r2SCAN run on La3ScNi8 (R3m, no. 160) finished: volume = 15.6 Å³/atom
r2SCAN+rVV10 run on Pu2SeS2 (Immm, no. 71) finished: formation energy = -1.98 eV/atom
r2SCAN+U shifted to the HSE06 gap run on MgFeCr4O8 (Cm, no. 8) finished: refractive index at 589 nm (nearly perpendicular to the bc plane) = 2.15, refractive index at 589 nm (along b) = 2.19, refractive index at 589 nm (at 5° from c) = 2.21
r2SCAN+rVV10 run on RbSrInBr6 (P-31c, no. 163) finished: field gradient Vzz (Rb) = -0.099 ×10²¹ V/m², field gradient's asymmetry (Rb) = 0.00, quadrupole coupling size (Rb) = 0.321 MHz, highest NQR line (Rb) = 0.160 MHz, field gradient Vzz (Sr) = 2.35 ×10²¹ V/m², field gradient's asymmetry (Sr) = 0.00